Calculated properties

## hydroxylated α-cristobalite SiO2(101) (single silanols, 4.9 OH/nm²), band of the torsion of OH bonded to Si (one mode per cell) at the reacting site after the step Mg-O-H* + Hf(NMe2)4 → Mg-O-Hf(NMe2)3* + HNMe2 (earlier: MgCp2 binds at O-H and loses Cp as CpH, then H2O replaces the grafted group's Cp with OH, releasing CpH), supercell cross-section 1.6 nm²
r2SCAN+rVV10 results
remark: not checked against measurements; the product may have lower forms
infrared intensity (per cell, field normal to the surface): 8.3 km/mol